Within unimolecular rate theory on PBE0-D3(BJ), gaseous CH2CHCHCO (10 Pa in 100 Pa of N2) (remark: the same calculation in ωB97M-V missed its lab check on main-group rates; faster routes may be missing; the fastest channel needs a change of spin, so may be far slower; a species has a lower, rearranged form) is found to have a log10 of an upper bound on the total one-step unimolecular decomposition rate in s⁻¹ at 100 °C of -22.7, a log10 of an upper bound on the total one-step unimolecular decomposition rate in s⁻¹ at 200 °C of -14.2, a log10 of an upper bound on the total one-step unimolecular decomposition rate in s⁻¹ at 300 °C of -8.8, a log10 of an upper bound on the total one-step unimolecular decomposition rate in s⁻¹ at 400 °C of -5.2 and a temperature at which the maximum estimate of the total one-step unimolecular dissociation rate reaches 0.01 s⁻¹ of 530 °C.

Within unimolecular rate theory on r2SCAN-D4//PBE0-D3(BJ), gaseous SiF3N(CH3)2 (p = 10 Pa, p(N2) = 100 Pa) (remark: the same calculation in ωB97M-V missed its lab check on main-group rates) is found to have a log10 of an upper bound on the total one-step unimolecular decomposition rate in s⁻¹ at 100 °C of -27.4, a log10 of an upper bound on the total one-step unimolecular decomposition rate in s⁻¹ at 200 °C of -17.5, a log10 of an upper bound on the total one-step unimolecular decomposition rate in s⁻¹ at 300 °C of -11.0, a log10 of an upper bound on the total one-step unimolecular decomposition rate in s⁻¹ at 400 °C of -6.5 and a temperature at which the maximum estimate of the total one-step unimolecular dissociation rate reaches 0.01 s⁻¹ of 540 °C.

Within unimolecular rate theory on CCSD(T)//PBE0-D3(BJ), gaseous CH3CHNCH3 (p = 10 Pa, p(N2) = 100 Pa) (remark: the same calculation in ωB97M-V missed its lab check on main-group rates; faster routes may be missing) is found to have a log10 of an upper bound on the total one-step unimolecular decomposition rate in s⁻¹ at 100 °C of -24.1, a log10 of an upper bound on the total one-step unimolecular decomposition rate in s⁻¹ at 200 °C of -15.1, a log10 of an upper bound on the total one-step unimolecular decomposition rate in s⁻¹ at 300 °C of -9.2, a log10 of an upper bound on the total one-step unimolecular decomposition rate in s⁻¹ at 400 °C of -5.2 and a temperature at which the maximum estimate of the total one-step unimolecular dissociation rate reaches 0.01 s⁻¹ of 520 °C.

gaseous WO2I (10 Pa in 100 Pa of N2) was studied in unimolecular rate theory on ωB97M-V//PBE0-D3(BJ) (remark: this method missed its lab check on main-group rates; spin-contaminated), where its log10 of an upper bound on the total one-step unimolecular decomposition rate in s⁻¹ at 100 °C equals -31.2, its log10 of an upper bound on the total one-step unimolecular decomposition rate in s⁻¹ at 200 °C equals -22.1, its log10 of an upper bound on the total one-step unimolecular decomposition rate in s⁻¹ at 300 °C equals -16.2 and its log10 of an upper bound on the total one-step unimolecular decomposition rate in s⁻¹ at 400 °C equals -12.1.

Within unimolecular rate theory on ωB97M(2)//PBE0-D3(BJ), gaseous CH3N(CH3)CH2CHCH2 (p = 10 Pa, p(N2) = 100 Pa) (remark: the same calculation in ωB97M-V missed its lab check on main-group rates; faster routes may be missing) is found to have a log10 of an upper bound on the total one-step unimolecular decomposition rate in s⁻¹ at 100 °C of -19.1, a log10 of an upper bound on the total one-step unimolecular decomposition rate in s⁻¹ at 200 °C of -11.0, a log10 of an upper bound on the total one-step unimolecular decomposition rate in s⁻¹ at 300 °C of -5.6, a log10 of an upper bound on the total one-step unimolecular decomposition rate in s⁻¹ at 400 °C of -1.9 and a temperature at which the maximum estimate of the total one-step unimolecular dissociation rate reaches 0.01 s⁻¹ of 395 °C.

gaseous NO (10 Pa in 100 Pa of N2) was studied in unimolecular rate theory on ωB97M(2)//PBE0-D3(BJ) (remark: the same calculation in ωB97M-V missed its lab check on main-group rates), where its log10 of an upper bound on the total one-step unimolecular decomposition rate in s⁻¹ at 100 °C equals -80.0, its log10 of an upper bound on the total one-step unimolecular decomposition rate in s⁻¹ at 200 °C equals -61.6, its log10 of an upper bound on the total one-step unimolecular decomposition rate in s⁻¹ at 300 °C equals -49.7 and its log10 of an upper bound on the total one-step unimolecular decomposition rate in s⁻¹ at 400 °C equals -41.3.

Within unimolecular rate theory on PBE0-D3(BJ), gaseous NiO (p = 10 Pa, p(N2) = 100 Pa) (remark: the same calculation in ωB97M-V missed its lab check on main-group rates; a ground state's spin is unsure) is found to have a log10 of an upper bound on the total one-step unimolecular decomposition rate in s⁻¹ at 100 °C of -40.9, a log10 of an upper bound on the total one-step unimolecular decomposition rate in s⁻¹ at 200 °C of -30.8, a log10 of an upper bound on the total one-step unimolecular decomposition rate in s⁻¹ at 300 °C of -24.3 and a log10 of an upper bound on the total one-step unimolecular decomposition rate in s⁻¹ at 400 °C of -19.7.

gaseous Al(N(CH3)2)2(EtCp) (p = 10 Pa, p(N2) = 100 Pa) was studied in unimolecular rate theory on CCSD(T)//PBE0-D3(BJ) (remark: the same calculation in ωB97M-V missed its lab check on main-group rates), where its log10 of an upper bound on the total one-step unimolecular decomposition rate in s⁻¹ at 100 °C equals -10.0, its log10 of an upper bound on the total one-step unimolecular decomposition rate in s⁻¹ at 200 °C equals -5.1, its log10 of an upper bound on the total one-step unimolecular decomposition rate in s⁻¹ at 300 °C equals -1.4, its log10 of an upper bound on the total one-step unimolecular decomposition rate in s⁻¹ at 400 °C equals 1.2 and its temperature at which the maximum estimate of the total one-step unimolecular dissociation rate reaches 0.01 s⁻¹ equals 280 °C.

gaseous SiH3OC(CF3)(CHC(CF3)(O)) (p = 10 Pa, p(N2) = 100 Pa) was studied in unimolecular rate theory on PBE0-D3(BJ) (remark: the same calculation in ωB97M-V missed its lab check on main-group rates; faster routes may be missing), where its log10 of an upper bound on the total one-step unimolecular decomposition rate in s⁻¹ at 100 °C equals -5.6, its log10 of an upper bound on the total one-step unimolecular decomposition rate in s⁻¹ at 200 °C equals -1.1, its log10 of an upper bound on the total one-step unimolecular decomposition rate in s⁻¹ at 300 °C equals 1.8, its log10 of an upper bound on the total one-step unimolecular decomposition rate in s⁻¹ at 400 °C equals 3.9 and its temperature at which the maximum estimate of the total one-step unimolecular dissociation rate reaches 0.01 s⁻¹ equals 175 °C.

gaseous Ru(dmpd)2 (10 Pa in 100 Pa of N2, dmpd: 2,4-dimethylpentadienyl) was studied in unimolecular rate theory on CCSD(T)//PBE0-D3(BJ) (remark: the same calculation in ωB97M-V missed its lab check on main-group rates), where its log10 of an upper bound on the total one-step unimolecular decomposition rate in s⁻¹ at 100 °C equals -36.6, its log10 of an upper bound on the total one-step unimolecular decomposition rate in s⁻¹ at 200 °C equals -24.2, its log10 of an upper bound on the total one-step unimolecular decomposition rate in s⁻¹ at 300 °C equals -16.2, its log10 of an upper bound on the total one-step unimolecular decomposition rate in s⁻¹ at 400 °C equals -10.5 and its temperature at which the maximum estimate of the total one-step unimolecular dissociation rate reaches 0.01 s⁻¹ equals 660 °C.

gaseous AlFI2 (10 Pa in 100 Pa of N2) was studied in unimolecular rate theory on CCSD(T)//PBE0-D3(BJ) (remark: the same calculation in ωB97M-V missed its lab check on main-group rates), where its log10 of an upper bound on the total one-step unimolecular decomposition rate in s⁻¹ at 100 °C equals -32.3, its log10 of an upper bound on the total one-step unimolecular decomposition rate in s⁻¹ at 200 °C equals -22.9, its log10 of an upper bound on the total one-step unimolecular decomposition rate in s⁻¹ at 300 °C equals -16.9 and its log10 of an upper bound on the total one-step unimolecular decomposition rate in s⁻¹ at 400 °C equals -12.7.

Within unimolecular rate theory on ωB97M(2)//PBE0-D3(BJ), gaseous Si(CH3)3(OC(CF3)(CHC(CF3)(O))) (p = 10 Pa, p(N2) = 100 Pa) (remark: the same calculation in ωB97M-V missed its lab check on main-group rates; faster routes may be missing) is found to have a log10 of an upper bound on the total one-step unimolecular decomposition rate in s⁻¹ at 100 °C of -4.7, a log10 of an upper bound on the total one-step unimolecular decomposition rate in s⁻¹ at 200 °C of 0.0, a log10 of an upper bound on the total one-step unimolecular decomposition rate in s⁻¹ at 300 °C of 3.0, a log10 of an upper bound on the total one-step unimolecular decomposition rate in s⁻¹ at 400 °C of 5.2 and a temperature at which the maximum estimate of the total one-step unimolecular dissociation rate reaches 0.01 s⁻¹ of 150 °C.

gaseous cyclo[C(CH3)(SiH3)CHCHCHCH] (p = 10 Pa, p(N2) = 100 Pa) was studied in unimolecular rate theory on ωB97M(2)//PBE0-D3(BJ) (remark: the same calculation in ωB97M-V missed its lab check on main-group rates; faster routes may be missing), where its log10 of an upper bound on the total one-step unimolecular decomposition rate in s⁻¹ at 100 °C equals -20.3, its log10 of an upper bound on the total one-step unimolecular decomposition rate in s⁻¹ at 200 °C equals -12.0, its log10 of an upper bound on the total one-step unimolecular decomposition rate in s⁻¹ at 300 °C equals -6.6, its log10 of an upper bound on the total one-step unimolecular decomposition rate in s⁻¹ at 400 °C equals -2.8 and its temperature at which the maximum estimate of the total one-step unimolecular dissociation rate reaches 0.01 s⁻¹ equals 425 °C.

Within unimolecular rate theory on ωB97M-V//PBE0-D3(BJ), gaseous ZnF2 (p = 10 Pa, p(N2) = 100 Pa) (remark: this method missed its lab check on main-group rates) is found to have a log10 of an upper bound on the total one-step unimolecular decomposition rate in s⁻¹ at 100 °C of -57.7, a log10 of an upper bound on the total one-step unimolecular decomposition rate in s⁻¹ at 200 °C of -43.2, a log10 of an upper bound on the total one-step unimolecular decomposition rate in s⁻¹ at 300 °C of -33.8 and a log10 of an upper bound on the total one-step unimolecular decomposition rate in s⁻¹ at 400 °C of -27.2.

Within unimolecular rate theory on PBE0-D3(BJ), gaseous iPr-dad (10 Pa in 100 Pa of N2, iPr-dad: 1,4-diisopropyl-1,4-diazabutadiene) (remark: the same calculation in ωB97M-V missed its lab check on main-group rates; faster routes may be missing) is found to have a log10 of an upper bound on the total one-step unimolecular decomposition rate in s⁻¹ at 100 °C of -18.8, a log10 of an upper bound on the total one-step unimolecular decomposition rate in s⁻¹ at 200 °C of -10.7, a log10 of an upper bound on the total one-step unimolecular decomposition rate in s⁻¹ at 300 °C of -5.3, a log10 of an upper bound on the total one-step unimolecular decomposition rate in s⁻¹ at 400 °C of -1.6 and a temperature at which the maximum estimate of the total one-step unimolecular dissociation rate reaches 0.01 s⁻¹ of 385 °C.

gaseous CH3NNH (p = 10 Pa, p(N2) = 100 Pa) was studied in unimolecular rate theory on ωB97M(2)//PBE0-D3(BJ) (remark: the same calculation in ωB97M-V missed its lab check on main-group rates), where its log10 of an upper bound on the total one-step unimolecular decomposition rate in s⁻¹ at 100 °C equals -15.8, its log10 of an upper bound on the total one-step unimolecular decomposition rate in s⁻¹ at 200 °C equals -9.7, its log10 of an upper bound on the total one-step unimolecular decomposition rate in s⁻¹ at 300 °C equals -5.7, its log10 of an upper bound on the total one-step unimolecular decomposition rate in s⁻¹ at 400 °C equals -3.0 and its temperature at which the maximum estimate of the total one-step unimolecular dissociation rate reaches 0.01 s⁻¹ equals 450 °C.